Relaxed structures from a DFT study of C on Si's site at the Si core of the basal 90° Shockley partial in SiC (P63mc)

They can include metastable forms and reference structures, such as a clean host or a free molecule. Learned potentials proposed many of the starting structures, and made any amorphous part.

The defect in the dipole's cell (C449Si447, charge +2), relaxed in r2SCAN:
896
Lattice="19.5304 -20.1947 -1.4829 17.7455 20.1947 1.5496 0 0 12.3107" pbc="T T T"
C 7.011 -2.98 -0.084
Si 5.333 -2.254 -0.102
C 19.096 -17.97 -0.028
Si 20.9 -17.345 -0.031
C 20.979 -15.451 -0.007
C 15.677 -15.429 -0.005
Si 17.459 -14.801 -0.002
Si 22.775 -14.826 -0.002
C 17.493 -12.91 0.017
C 22.812 -12.919 0.023
Si 15.732 -12.279 0.018
Si 21.04 -12.285 0.022
Si 26.388 -12.315 0.045
C 10.426 -10.425 0.026
C 15.733 -10.401 0.036
C 21.052 -10.388 0.039
Si 13.961 -9.782 0.036
Si 19.272 -9.759 0.041
Si 24.618 -9.748 0.047
C 8.648 -7.956 0.006
Si 10.42 -7.358 0.039
C 31.81 -5.315 0.032
Si 6.935 -4.853 -0.032
Si 28.177 -4.589 0.037
C 33.724 -2.808 0.002
C 28.166 -2.602 0.014
Si 31.954 -2.162 -0.009
C 26.398 -10.394 0.05
C 13.941 -7.905 0.053
C 19.252 -7.862 0.059
C 24.616 -7.827 0.061
C 29.972 -7.825 0.051
Si 15.696 -7.26 0.061
Si 21.023 -7.23 0.063
Si 26.398 -7.183 0.062
C 10.413 -5.511 0.062
C 15.646 -5.376 0.084
C 20.971 -5.335 0.082
C 26.385 -5.254 0.075
Si 12.139 -4.82 0.084
Si 17.393 -4.728 0.086
Si 22.738 -4.692 0.086
C 12.085 -2.935 0.131
C 17.281 -2.835 0.108
C 22.625 -2.794 0.111
Si 15.482 -2.22 0.12
Si 20.791 -2.188 0.108
C 15.26 -0.334 0.148
C 20.581 -0.302 0.125
Si 18.766 0.325 0.12
Si 10.321 -2.409 0.156
Si 26.244 -2.059 0.155
Si 13.428 0.278 0.196
Si 23.998 0.418 0.171
C 25.886 -0.098 0.437
C 9.898 -0.575 0.452
C 8.31 -0.559 1.101
C 4.436 -2.876 1.449
Si 7.891 -2.392 1.442
C 2.928 -0.318 1.415
C 29.411 -0.189 1.395
Si 4.759 0.293 1.367
C 4.936 2.184 1.431
Si 6.777 2.768 1.439
Si 18.245 -17.331 1.514
C 23.654 -15.47 1.533
C 18.322 -15.442 1.532
Si 14.827 -14.781 1.536
Si 20.109 -14.81 1.535
Si 7.767 -7.351 1.539
C 7.78 -5.497 1.522
C 30.983 -2.749 1.541
Si 2.713 -2.214 1.453
Si 34.668 -2.189 1.533
Si 29.184 -2.087 1.528
C 34.869 -0.293 1.501
Si 36.682 0.333 1.508
Si 31.39 0.406 1.47
C 31.558 2.277 1.52
Si 28.13 2.919 1.522
Si 33.356 2.884 1.526
C 6.818 4.677 1.494
Si 29.925 5.417 1.545
Si 10.429 10.435 1.543
C 15.799 12.31 1.532
C 21.1 12.283 1.535
Si 17.585 12.931 1.529
Si 22.872 12.887 1.536
Si 12.242 12.971 1.53
C 17.643 14.825 1.509
C 22.909 14.762 1.512
Si 14.098 15.483 1.507
Si 19.436 15.452 1.503
C 19.552 17.35 1.473
Si 17.81 17.995 1.475
C 14.847 -12.903 1.554
C 20.148 -12.912 1.557
C 25.486 -12.944 1.577
Si 13.083 -12.28 1.554
Si 18.381 -12.282 1.558
Si 23.711 -12.294 1.567
C 13.083 -10.416 1.568
C 18.387 -10.394 1.576
C 23.725 -10.386 1.582
Si 11.311 -9.81 1.567
Si 16.613 -9.766 1.578
Si 21.942 -9.753 1.582
Si 27.291 -9.75 1.593
C 11.301 -7.95 1.578
C 16.589 -7.877 1.596
C 21.929 -7.847 1.599
C 27.296 -7.817 1.598
Si 13.053 -7.3 1.593
Si 18.352 -7.243 1.601
Si 23.707 -7.21 1.602
Si 29.08 -7.18 1.589
C 13.02 -5.427 1.619
C 18.297 -5.354 1.621
C 23.669 -5.304 1.619
C 29.093 -5.237 1.577
Si 9.543 -4.918 1.602
Si 14.753 -4.753 1.627
Si 20.054 -4.714 1.625
Si 25.449 -4.653 1.62
Si 30.922 -4.665 1.567
C 19.938 -2.818 1.645
C 25.357 -2.744 1.65
Si 18.125 -2.202 1.649
C 10.51 2.084 1.648
C 26.374 2.13 1.635
C 15.938 2.201 1.647
C 21.247 2.232 1.637
Si 12.303 2.768 1.646
Si 17.697 2.839 1.635
Si 22.968 2.903 1.633
C 12.236 4.672 1.603
C 17.613 4.727 1.607
C 22.914 4.77 1.606
C 28.141 4.782 1.554
Si 8.625 5.286 1.561
Si 14.018 5.331 1.601
Si 19.373 5.369 1.603
Si 24.656 5.427 1.594
C 8.634 7.22 1.555
C 13.99 7.239 1.578
C 19.338 7.259 1.581
C 24.642 7.291 1.578
C 29.937 7.289 1.565
Si 12.202 7.862 1.569
Si 17.555 7.881 1.577
Si 22.865 7.896 1.578
Si 28.173 7.915 1.567
C 12.205 9.778 1.551
C 17.549 9.772 1.557
C 22.857 9.764 1.563
Si 15.775 10.407 1.551
Si 21.087 10.398 1.556
Si 26.396 10.378 1.567
C 9.558 -3.089 1.667
C 14.654 -2.861 1.658
Si 12.868 -2.261 1.68
Si 23.486 -2.164 1.652
C 17.926 -0.316 1.663
C 23.23 -0.278 1.691
Si 16.106 0.309 1.678
Si 21.407 0.344 1.666
C 26.225 0.619 1.702
C 12.58 -0.379 1.762
Si 10.705 0.185 1.892
Si 7.492 0.207 2.748
C 5.618 -0.36 2.878
C 19.098 -17.97 3.05
Si 20.901 -17.344 3.047
Si 6.935 -4.853 3.046
C 7.011 -2.98 2.994
Si 5.333 -2.254 2.976
C 32.223 -0.265 2.999
C 26.097 -0.097 3.041
Si 2.073 0.321 2.963
Si 34.041 0.35 3.033
Si 29.044 0.556 2.994
C 7.684 2.105 2.968
C 2.237 2.213 2.986
Si 4.055 2.827 2.979
Si 5.929 5.333 3.035
C 14.975 14.842 3.048
C 20.289 14.807 3.046
Si 22.071 15.422 3.042
Si 16.78 15.464 3.044
C 16.891 17.364 3.019
C 15.682 -15.426 3.071
C 20.98 -15.45 3.07
Si 17.462 -14.799 3.074
Si 22.775 -14.826 3.075
C 17.495 -12.908 3.093
C 22.813 -12.919 3.101
Si 15.733 -12.277 3.096
Si 21.041 -12.284 3.1
Si 26.388 -12.315 3.123
C 10.426 -10.422 3.102
C 15.733 -10.4 3.112
C 21.052 -10.387 3.118
C 26.398 -10.394 3.128
Si 13.961 -9.782 3.112
Si 19.272 -9.759 3.119
Si 24.619 -9.747 3.125
C 8.647 -7.955 3.084
C 13.94 -7.904 3.129
C 19.252 -7.861 3.137
C 24.617 -7.826 3.138
C 29.973 -7.825 3.129
Si 10.42 -7.358 3.116
Si 15.696 -7.26 3.138
Si 21.024 -7.229 3.141
Si 26.4 -7.182 3.139
C 10.413 -5.51 3.14
C 26.389 -5.253 3.147
C 31.813 -5.317 3.106
Si 28.186 -4.597 3.119
C 33.732 -2.811 3.077
C 28.189 -2.619 3.091
Si 31.969 -2.163 3.067
Si 26.289 -2.054 3.127
C 34.196 2.238 3.059
C 28.96 2.351 3.082
Si 9.544 2.691 3.139
Si 30.769 2.943 3.072
C 9.526 4.626 3.118
C 14.934 4.71 3.146
C 20.273 4.74 3.146
C 25.55 4.798 3.118
C 30.79 4.8 3.087
Si 11.319 5.295 3.132
Si 16.706 5.354 3.142
Si 22.021 5.39 3.142
Si 27.294 5.451 3.097
C 11.309 7.22 3.11
C 16.67 7.252 3.119
C 21.993 7.269 3.12
C 27.292 7.308 3.102
Si 9.529 7.863 3.094
Si 14.882 7.872 3.113
Si 20.215 7.887 3.117
Si 25.518 7.91 3.111
C 9.536 9.789 3.083
C 14.881 9.772 3.093
C 20.207 9.768 3.098
C 25.511 9.766 3.106
Si 13.104 10.414 3.087
Si 18.436 10.405 3.092
Si 23.737 10.386 3.099
C 13.126 12.328 3.071
C 18.457 12.3 3.071
C 23.74 12.257 3.08
Si 14.92 12.942 3.067
Si 20.234 12.919 3.069
C 15.646 -5.377 3.161
C 20.973 -5.334 3.159
Si 12.139 -4.82 3.162
Si 17.393 -4.728 3.165
Si 22.74 -4.691 3.163
C 12.085 -2.936 3.209
C 17.281 -2.835 3.187
C 22.629 -2.792 3.187
Si 10.321 -2.409 3.234
Si 15.482 -2.22 3.199
Si 20.795 -2.189 3.186
C 15.259 -0.335 3.226
C 20.59 -0.302 3.203
Si 18.77 0.325 3.199
Si 24.046 0.424 3.199
C 13.245 2.17 3.197
C 18.606 2.216 3.177
C 23.858 2.277 3.173
Si 15.017 2.818 3.181
Si 20.35 2.858 3.172
Si 25.568 2.944 3.18
Si 13.428 0.278 3.274
C 9.898 -0.575 3.53
C 8.31 -0.559 4.179
Si 4.759 0.293 4.445
C 4.436 -2.876 4.527
Si 7.891 -2.392 4.52
Si 2.713 -2.214 4.531
C 2.928 -0.318 4.493
C 29.69 -0.229 4.48
C 4.935 2.184 4.509
Si 6.777 2.768 4.517
C 19.552 17.349 4.55
C 18.002 19.891 4.528
Si 18.248 -17.33 4.593
C 23.654 -15.47 4.61
C 18.324 -15.44 4.61
Si 14.834 -14.774 4.616
Si 20.11 -14.81 4.613
C 14.854 -12.896 4.632
C 20.149 -12.911 4.634
Si 13.091 -12.27 4.635
Si 18.382 -12.281 4.636
Si 23.711 -12.294 4.645
C 13.086 -10.408 4.648
Si 11.311 -9.808 4.645
Si 7.766 -7.35 4.617
C 7.78 -5.496 4.599
Si 30.933 -4.675 4.647
C 31.011 -2.772 4.621
Si 34.672 -2.189 4.612
Si 29.23 -2.093 4.606
C 34.874 -0.292 4.578
Si 36.685 0.333 4.585
Si 31.475 0.383 4.559
C 31.582 2.27 4.597
Si 33.367 2.886 4.604
Si 28.153 3.04 4.649
C 6.818 4.677 4.572
C 28.175 4.87 4.631
Si 8.625 5.286 4.639
Si 29.944 5.455 4.633
C 8.634 7.22 4.632
C 29.95 7.315 4.644
Si 12.202 7.862 4.647
Si 28.177 7.919 4.644
C 12.206 9.778 4.628
C 17.55 9.771 4.634
C 22.857 9.764 4.64
Si 10.429 10.434 4.621
Si 15.775 10.407 4.629
Si 21.088 10.398 4.634
Si 26.395 10.379 4.644
C 15.799 12.31 4.609
C 21.1 12.283 4.613
Si 17.585 12.931 4.606
Si 22.871 12.888 4.613
Si 12.243 12.969 4.606
C 17.644 14.825 4.586
C 22.908 14.763 4.59
Si 14.102 15.48 4.585
Si 19.436 15.452 4.58
Si 17.811 17.995 4.552
C 25.486 -12.943 4.655
C 18.387 -10.393 4.654
C 23.725 -10.385 4.66
Si 16.612 -9.765 4.655
Si 21.944 -9.751 4.66
Si 27.29 -9.748 4.671
C 11.301 -7.948 4.655
C 16.589 -7.876 4.674
C 21.933 -7.842 4.676
C 27.296 -7.815 4.676
Si 13.053 -7.299 4.671
Si 18.353 -7.242 4.679
Si 23.712 -7.202 4.679
Si 29.082 -7.179 4.668
C 13.02 -5.427 4.697
C 18.298 -5.354 4.699
C 23.679 -5.29 4.694
C 29.098 -5.24 4.658
Si 9.543 -4.918 4.68
Si 14.753 -4.753 4.705
Si 20.056 -4.713 4.702
Si 25.46 -4.622 4.683
C 9.558 -3.089 4.744
C 14.654 -2.861 4.736
C 19.941 -2.818 4.722
C 25.392 -2.682 4.687
Si 18.127 -2.202 4.726
Si 23.513 -2.152 4.715
C 17.929 -0.316 4.739
C 23.297 -0.268 4.744
Si 21.439 0.35 4.73
C 10.51 2.084 4.726
C 15.939 2.201 4.724
C 21.253 2.233 4.712
C 26.424 2.413 4.723
Si 12.303 2.768 4.724
Si 17.698 2.839 4.712
Si 22.978 2.889 4.72
C 12.236 4.672 4.681
C 17.614 4.726 4.685
C 22.92 4.763 4.682
Si 14.018 5.331 4.679
Si 19.374 5.369 4.681
Si 24.662 5.423 4.669
C 13.991 7.239 4.655
C 19.338 7.259 4.659
C 24.645 7.29 4.65
Si 17.555 7.881 4.655
Si 22.867 7.895 4.655
Si 12.868 -2.262 4.758
C 12.58 -0.379 4.84
Si 16.108 0.309 4.755
Si 26.681 0.594 4.876
Si 10.705 0.185 4.97
Si 7.492 0.207 5.826
Si 28.859 0.558 5.935
C 5.618 -0.36 5.956
Si 2.072 0.322 6.042
C 7.683 2.105 6.046
C 19.099 -17.969 6.129
Si 20.901 -17.344 6.126
C 15.686 -15.426 6.149
C 20.98 -15.45 6.148
Si 6.935 -4.853 6.124
C 7.011 -2.98 6.072
Si 5.333 -2.253 6.054
C 32.259 -0.272 6.097
Si 34.054 0.348 6.123
C 2.237 2.214 6.064
C 34.203 2.238 6.139
C 29.009 2.398 6.143
Si 4.054 2.827 6.057
Si 30.773 2.95 6.147
Si 5.929 5.333 6.112
C 13.126 12.329 6.148
C 18.457 12.3 6.149
Si 14.921 12.941 6.145
Si 20.234 12.919 6.147
C 14.976 14.84 6.126
C 20.289 14.807 6.124
Si 22.071 15.422 6.12
Si 16.781 15.463 6.121
C 16.894 17.363 6.097
Si 17.463 -14.799 6.153
Si 22.775 -14.825 6.153
C 17.497 -12.908 6.172
C 22.812 -12.919 6.178
Si 15.736 -12.274 6.174
Si 21.041 -12.284 6.177
Si 26.387 -12.314 6.201
C 10.426 -10.418 6.182
C 15.734 -10.397 6.191
C 21.052 -10.387 6.195
C 26.398 -10.392 6.206
Si 13.962 -9.779 6.192
Si 19.272 -9.758 6.197
Si 24.619 -9.745 6.203
C 8.647 -7.955 6.162
C 13.941 -7.902 6.208
C 19.253 -7.86 6.214
C 24.617 -7.822 6.216
C 29.973 -7.826 6.208
Si 10.419 -7.358 6.194
Si 15.696 -7.259 6.216
Si 21.025 -7.227 6.218
Si 26.398 -7.172 6.215
C 10.413 -5.51 6.218
C 15.647 -5.376 6.239
C 20.977 -5.331 6.235
C 31.815 -5.321 6.189
C 26.385 -5.236 6.222
Si 12.139 -4.82 6.24
Si 17.394 -4.728 6.242
Si 22.745 -4.685 6.238
Si 28.185 -4.583 6.194
C 33.74 -2.816 6.158
C 28.182 -2.599 6.163
Si 31.98 -2.163 6.151
Si 9.544 2.692 6.217
Si 20.353 2.856 6.249
C 9.526 4.626 6.196
C 14.935 4.709 6.224
C 20.276 4.739 6.222
C 25.543 4.835 6.215
C 30.809 4.815 6.161
Si 11.318 5.295 6.21
Si 16.706 5.354 6.219
Si 22.025 5.388 6.219
Si 27.295 5.474 6.181
C 11.309 7.22 6.188
C 16.67 7.252 6.196
C 21.996 7.269 6.197
C 27.293 7.326 6.183
Si 9.529 7.864 6.172
Si 14.882 7.872 6.191
Si 20.216 7.887 6.194
Si 25.517 7.914 6.19
C 9.536 9.79 6.161
C 14.881 9.772 6.171
C 20.207 9.768 6.175
C 25.509 9.77 6.183
Si 13.104 10.414 6.165
Si 18.436 10.404 6.17
Si 23.736 10.388 6.176
C 23.739 12.258 6.158
C 12.085 -2.936 6.287
C 17.282 -2.835 6.264
C 22.643 -2.784 6.254
Si 10.321 -2.409 6.312
Si 15.483 -2.22 6.276
Si 20.805 -2.186 6.257
Si 26.249 -2.066 6.26
C 15.26 -0.335 6.303
C 20.608 -0.3 6.269
Si 18.78 0.326 6.27
Si 24.075 0.384 6.321
C 13.246 2.17 6.275
C 18.608 2.216 6.253
C 23.866 2.266 6.257
Si 15.018 2.818 6.258
Si 25.559 2.984 6.26
C 25.88 -0.205 6.378
Si 13.428 0.278 6.351
C 9.898 -0.575 6.608
C 8.31 -0.559 7.256
C 29.624 -0.196 7.493
Si 4.758 0.293 7.523
C 4.436 -2.875 7.605
Si 7.891 -2.392 7.598
Si 2.712 -2.214 7.61
C 2.926 -0.318 7.573
Si 31.419 0.386 7.61
C 4.935 2.184 7.587
Si 6.777 2.768 7.595
C 19.553 17.349 7.628
Si 17.811 17.995 7.631
C 18.002 19.892 7.607
Si 18.243 -17.331 7.671
C 23.654 -15.47 7.688
C 18.323 -15.441 7.689
Si 14.832 -14.775 7.691
Si 20.109 -14.81 7.691
C 14.854 -12.896 7.71
C 20.148 -12.911 7.712
C 25.486 -12.943 7.732
Si 13.091 -12.271 7.712
Si 18.382 -12.281 7.714
Si 23.711 -12.293 7.723
C 13.086 -10.409 7.727
C 18.387 -10.393 7.732
C 23.725 -10.384 7.737
Si 11.311 -9.808 7.725
Si 16.613 -9.764 7.734
Si 21.942 -9.751 7.738
Si 27.29 -9.745 7.748
C 11.301 -7.949 7.734
Si 7.766 -7.351 7.694
Si 13.053 -7.3 7.75
Si 29.08 -7.174 7.745
C 7.78 -5.496 7.677
C 29.094 -5.234 7.734
Si 30.927 -4.667 7.724
C 31.001 -2.761 7.696
Si 34.674 -2.189 7.692
Si 29.216 -2.059 7.67
C 34.88 -0.293 7.666
Si 36.686 0.334 7.668
C 31.586 2.272 7.671
Si 33.364 2.884 7.68
Si 28.163 3.03 7.7
C 6.818 4.677 7.65
C 28.176 4.87 7.705
Si 8.625 5.287 7.716
Si 29.947 5.455 7.705
C 8.634 7.221 7.71
C 13.991 7.239 7.733
C 19.339 7.259 7.736
C 24.64 7.304 7.734
C 29.952 7.319 7.72
Si 12.202 7.862 7.724
Si 17.556 7.881 7.732
Si 22.865 7.9 7.733
Si 28.179 7.925 7.723
C 12.206 9.778 7.706
C 17.55 9.771 7.712
C 22.855 9.768 7.718
Si 10.429 10.435 7.699
Si 15.775 10.406 7.707
Si 21.086 10.399 7.711
Si 26.395 10.38 7.722
C 15.799 12.309 7.687
C 21.099 12.284 7.69
Si 17.585 12.931 7.684
Si 22.871 12.888 7.691
Si 12.244 12.968 7.687
C 17.644 14.824 7.664
C 22.908 14.763 7.668
Si 14.104 15.478 7.664
Si 19.436 15.452 7.658
C 16.589 -7.875 7.752
C 21.931 -7.845 7.754
C 27.294 -7.808 7.753
Si 18.353 -7.241 7.756
Si 23.708 -7.204 7.757
C 13.02 -5.427 7.775
C 18.3 -5.353 7.776
C 23.671 -5.298 7.773
Si 9.543 -4.918 7.758
Si 14.753 -4.753 7.782
Si 20.058 -4.711 7.779
Si 25.449 -4.635 7.775
C 9.558 -3.089 7.822
C 14.654 -2.861 7.813
C 19.947 -2.816 7.796
C 25.366 -2.726 7.801
Si 12.868 -2.262 7.835
Si 18.131 -2.201 7.801
Si 23.499 -2.15 7.804
C 17.935 -0.316 7.812
C 23.242 -0.271 7.843
Si 16.111 0.309 7.831
Si 21.43 0.345 7.817
C 10.51 2.084 7.804
C 15.94 2.201 7.801
C 21.249 2.232 7.791
C 26.428 2.395 7.79
Si 12.303 2.768 7.801
Si 17.698 2.838 7.789
Si 22.978 2.885 7.79
C 12.236 4.672 7.758
C 17.614 4.726 7.762
C 22.919 4.764 7.76
Si 14.018 5.331 7.756
Si 19.375 5.368 7.757
Si 24.655 5.441 7.75
C 12.58 -0.379 7.917
Si 10.705 0.185 8.047
Si 26.632 0.557 8.024
Si 7.492 0.207 8.904
C 5.618 -0.36 9.033
Si 28.827 0.549 8.988
C 7.011 -2.98 9.15
Si 5.333 -2.254 9.131
Si 2.071 0.322 9.122
C 7.684 2.105 9.124
C 2.236 2.214 9.143
Si 4.054 2.827 9.135
C 19.094 -17.97 9.208
Si 20.898 -17.345 9.204
C 20.979 -15.45 9.226
C 15.681 -15.428 9.228
Si 17.459 -14.801 9.23
Si 22.774 -14.826 9.231
C 17.495 -12.909 9.25
C 8.648 -7.955 9.24
Si 6.935 -4.853 9.201
C 33.733 -2.813 9.234
C 28.17 -2.598 9.241
Si 31.969 -2.157 9.224
C 32.226 -0.266 9.163
Si 34.032 0.349 9.196
C 34.199 2.238 9.217
C 29.006 2.392 9.211
Si 30.767 2.946 9.213
C 30.809 4.813 9.237
Si 5.928 5.333 9.19
Si 9.529 7.865 9.25
C 9.535 9.791 9.238
C 14.881 9.772 9.249
Si 13.104 10.413 9.243
Si 18.436 10.405 9.248
C 13.127 12.327 9.228
C 18.457 12.3 9.227
C 23.739 12.258 9.235
Si 14.921 12.941 9.224
Si 20.234 12.919 9.225
C 14.976 14.839 9.206
C 20.289 14.808 9.202
Si 22.07 15.423 9.198
Si 16.781 15.463 9.2
C 16.895 17.362 9.176
C 22.812 -12.919 9.256
Si 15.734 -12.277 9.252
Si 21.04 -12.284 9.255
Si 26.387 -12.314 9.278
C 10.426 -10.423 9.262
C 15.734 -10.399 9.269
C 21.052 -10.388 9.273
C 26.398 -10.392 9.283
Si 13.961 -9.782 9.271
Si 19.272 -9.758 9.274
Si 24.619 -9.745 9.28
C 13.941 -7.905 9.287
C 19.252 -7.861 9.292
C 24.616 -7.823 9.294
C 29.972 -7.824 9.285
Si 10.42 -7.358 9.272
Si 15.696 -7.26 9.294
Si 21.024 -7.228 9.296
Si 26.397 -7.173 9.296
C 10.413 -5.51 9.296
C 15.647 -5.376 9.316
C 20.974 -5.333 9.314
C 31.812 -5.318 9.265
C 26.382 -5.24 9.31
Si 12.139 -4.82 9.317
Si 17.394 -4.728 9.319
Si 22.742 -4.687 9.318
Si 28.18 -4.579 9.27
C 17.283 -2.834 9.339
C 22.635 -2.788 9.343
Si 20.799 -2.185 9.34
C 18.605 2.216 9.331
C 23.861 2.267 9.335
Si 9.544 2.692 9.294
Si 15.018 2.818 9.335
Si 20.349 2.856 9.324
Si 25.557 2.984 9.315
C 9.526 4.627 9.273
C 14.935 4.709 9.301
C 20.274 4.739 9.301
C 25.541 4.835 9.289
Si 11.318 5.296 9.287
Si 16.706 5.354 9.296
Si 22.023 5.39 9.294
Si 27.296 5.471 9.252
C 11.309 7.221 9.265
C 16.67 7.252 9.274
C 21.995 7.27 9.275
C 27.293 7.325 9.26
Si 14.882 7.872 9.269
Si 20.216 7.887 9.272
Si 25.517 7.914 9.271
C 20.206 9.768 9.253
C 25.509 9.77 9.263
Si 23.736 10.388 9.254
C 12.085 -2.936 9.364
Si 10.321 -2.409 9.389
Si 15.483 -2.22 9.353
Si 26.233 -2.071 9.356
C 15.262 -0.334 9.379
C 20.592 -0.3 9.355
Si 13.429 0.278 9.428
Si 18.774 0.325 9.352
Si 24.041 0.381 9.402
C 13.246 2.17 9.352
C 25.829 -0.214 9.528
C 9.898 -0.575 9.685
C 8.31 -0.559 10.334
C 2.929 -0.318 10.65
C 29.6 -0.202 10.574
Si 4.759 0.293 10.601
Si 18.24 -17.333 10.749
C 4.436 -2.876 10.683
Si 7.891 -2.392 10.675
Si 2.713 -2.214 10.687
Si 29.207 -2.064 10.743
C 34.856 -0.292 10.746
Si 36.676 0.334 10.747
Si 31.392 0.386 10.679
C 4.935 2.184 10.665
C 31.575 2.269 10.748
Si 6.777 2.768 10.672
C 6.818 4.677 10.727
C 17.644 14.825 10.743
C 22.908 14.763 10.746
Si 14.101 15.481 10.741
Si 19.436 15.452 10.737
C 19.552 17.35 10.707
Si 17.81 17.995 10.71
C 17.999 19.892 10.69
C 23.654 -15.47 10.766
C 18.32 -15.443 10.767
Si 14.825 -14.78 10.769
Si 20.107 -14.811 10.769
C 14.849 -12.901 10.788
C 20.147 -12.912 10.79
C 25.486 -12.943 10.809
Si 13.084 -12.281 10.791
Si 18.381 -12.282 10.792
Si 23.711 -12.294 10.8
C 13.084 -10.416 10.807
C 18.387 -10.394 10.809
C 23.725 -10.386 10.815
Si 11.311 -9.81 10.802
Si 16.612 -9.766 10.812
Si 21.943 -9.752 10.815
Si 27.29 -9.748 10.825
C 11.302 -7.95 10.812
C 16.589 -7.876 10.83
C 21.931 -7.844 10.832
C 27.295 -7.815 10.83
Si 7.767 -7.351 10.772
Si 13.053 -7.3 10.827
Si 18.352 -7.242 10.834
Si 23.709 -7.205 10.836
Si 29.079 -7.176 10.822
C 7.78 -5.497 10.755
C 29.091 -5.234 10.811
Si 9.543 -4.918 10.835
Si 30.924 -4.667 10.8
C 30.992 -2.763 10.772
Si 34.665 -2.188 10.768
Si 33.355 2.882 10.756
Si 28.162 3.026 10.757
C 12.236 4.672 10.836
C 17.613 4.726 10.84
C 22.916 4.766 10.838
C 28.175 4.863 10.781
Si 8.625 5.287 10.794
Si 14.018 5.331 10.834
Si 19.373 5.369 10.835
Si 24.658 5.426 10.83
Si 29.945 5.451 10.777
C 8.634 7.221 10.788
C 13.991 7.239 10.81
C 19.338 7.259 10.814
C 24.644 7.292 10.816
C 29.95 7.314 10.796
Si 12.202 7.863 10.802
Si 17.555 7.881 10.81
Si 22.866 7.896 10.812
Si 28.177 7.917 10.802
C 12.205 9.778 10.784
C 17.549 9.771 10.79
C 22.857 9.764 10.796
Si 10.429 10.436 10.776
Si 15.775 10.407 10.785
Si 21.087 10.398 10.789
Si 26.396 10.379 10.801
C 15.799 12.31 10.766
C 21.1 12.283 10.768
Si 17.585 12.931 10.763
Si 22.871 12.888 10.769
Si 12.243 12.97 10.763
C 13.02 -5.427 10.852
C 18.298 -5.354 10.854
C 23.672 -5.297 10.854
Si 14.753 -4.753 10.86
Si 20.055 -4.713 10.857
Si 25.45 -4.633 10.865
C 9.558 -3.089 10.9
C 14.655 -2.86 10.89
C 19.941 -2.818 10.876
C 25.365 -2.706 10.91
Si 12.869 -2.261 10.912
Si 18.127 -2.201 10.88
Si 23.49 -2.153 10.891
C 17.927 -0.316 10.892
C 23.232 -0.272 10.937
Si 16.107 0.309 10.909
Si 21.412 0.346 10.902
C 10.51 2.084 10.881
C 15.938 2.201 10.879
C 21.244 2.233 10.869
C 26.425 2.403 10.851
Si 12.303 2.768 10.879
Si 17.697 2.839 10.867
Si 22.969 2.893 10.857
C 12.58 -0.379 10.994
Si 10.705 0.185 11.124
Si 26.592 0.578 11.105
Si 7.493 0.207 11.981
Si 28.775 0.536 12.046
C 5.619 -0.36 12.111
Si 2.072 0.321 12.197
C 7.684 2.105 12.201
C 2.236 2.213 12.219
Si 4.054 2.827 12.212
C 32.176 -0.266 12.253
Si 34.016 0.351 12.281
C 34.188 2.237 12.296
C 28.989 2.367 12.279
Si 30.754 2.939 12.284
C 30.798 4.803 12.314
Si 5.929 5.333 12.268
Si 27.294 5.447 12.332
C 11.309 7.22 12.343
C 27.293 7.305 12.342
Si 9.529 7.864 12.327
Si 14.882 7.872 12.346
Si 20.215 7.887 12.35
Si 25.518 7.909 12.349
C 9.535 9.79 12.316
C 14.881 9.772 12.327
C 20.206 9.768 12.331
C 25.511 9.766 12.341
Si 13.104 10.414 12.321
Si 18.436 10.405 12.325
Si 23.737 10.385 12.332
C 13.126 12.329 12.305
C 18.457 12.3 12.305
C 23.74 12.256 12.313
Si 14.92 12.943 12.301
Si 20.234 12.919 12.303
C 14.974 14.842 12.283
C 20.289 14.807 12.28
Si 22.071 15.422 12.276
Si 16.779 15.465 12.278
C 16.889 17.365 12.254
C 13.245 2.17 12.43
C 18.604 2.216 12.41
C 23.845 2.278 12.41
Si 9.544 2.692 12.372
Si 15.017 2.818 12.413
Si 20.348 2.858 12.403
Si 25.557 2.946 12.384
C 9.526 4.626 12.351
C 14.934 4.71 12.379
C 20.272 4.74 12.379
C 25.545 4.801 12.382
Si 11.319 5.295 12.365
Si 16.706 5.354 12.374
Si 22.02 5.391 12.372
C 16.67 7.252 12.352
C 21.993 7.27 12.353
C 18 19.891 13.763
